First-principles data

Calculations on SrAu2GeSe4 [C2221] with r2SCAN+rVV10 yield a B0 of 37 GPa.
With r2SCAN, we obtain for PtAg8 [I4/mmm] a formation energy of 0.0 eV/atom.
With r2SCAN+rVV10, we obtain for the (111) surface of LaAg2Bi2 [Cmcm] a surface energy σ of 0.9 J/m^2.
Calculations on Hf2TaB6 [P6/mmm] with r2SCAN yield a volumetric mass density of 11.60 g/cm³, a ΔE vs. competing phases of 15 meV atom⁻¹, a cohesive energy of the solid of 7.37 eV/atom and a DOS at EF of 0.19 per eV per atom.
With a learned potential, on slabs that it relaxed and DFT didn't, we obtain for Al1 Cd1 Cu1 Te3 [Cm, monoclinic] an area-weighted surface energy of the Wulff shape (MLIP-relaxed slabs, no DFT relaxation) of 0.49 J/m^2, an area fraction of the dominant facet family in the Wulff shape (MLIP-relaxed slabs, no DFT relaxation) of 35 %, a flatness of the equilibrium crystal shape from slabs relaxed with a machine-learning potential rather than DFT of 1.09, an elongation of the equilibrium crystal shape from slabs relaxed with a machine-learned potential rather than DFT of 1.11 and an ECS sphericity from MLFF-relaxed slabs without DFT relaxation of 0.92.
Calculations on tetragonal Mo2N(105) surface with r2SCAN yield an E_vac − EF of 3.8 eV. Measurements on Mo2N (phase not stated) find a work function of 5.33 eV.
With r2SCAN+rVV10, we obtain for Ho3CoO6 [Cmc21] a m*_DOS,e of 18.83 mₑ, a hole DOS mass of 15.36 mₑ, a closest approach in energy of the next band to the lowest conduction band in the vicinity of the CBM of 0.00 eV, an electron effective mass in the lightest direction of 42.73 mₑ, an absolute CBM offset between spin channels of 3.01 eV and a splitting between the lowest and next conduction bands at the conduction band minimum of 0.16 eV.
Calculations on Ru2 Sc7 Te2 [Imm2, orthorhombic] with r2SCAN+rVV10 yield a modulus of rigidity (G) of 40 GPa and a Young modulus of 102 GPa.
Calculations on N3 Y2 Zr2 [R-3m, rhombohedral] with r2SCAN yield a ΔE vs. competing phases of 53 meV atom⁻¹, a cohesive energy of the solid of 6.51 eV/atom and a DOS at EF of 0.50 per eV per atom.
Calculations on Cd1 Cu2 Pb1 S1 Se3 [Cm, monoclinic] with r2SCAN yield a formation energy of -0.4 eV/atom.
Calculations on the (110) surface of Sc2MgGe2 [P4/mbm] with r2SCAN yield an E_vac − EF of 3.5 eV.
With r2SCAN, we obtain for a neutral W vacancy in monoclinic Y2WO6 a total magnetic moment change ΔM upon vacancy formation of 0.00 μB.
Calculations on Mo2 O3 [P4/mbm, tetragonal] with r2SCAN yield a formation energy of -1.8 eV/atom.
Calculations on pyrite-type RhTe2 with PBEsol yield a formation energy of -0.4 eV/atom.
With r2SCAN, we obtain for Cd2 Ga1 Li1 Te4 [I-4, tetragonal] a high-frequency dielectric constant ε∞ (r2SCAN) of 7.15.
Calculations on CaPo [Fm-3m] with HSE06 yield a computed smallest direct band-gap energy Eg,dir of 2.48 eV and a computed band gap in the presence of spin-orbit coupling of 1.21 eV.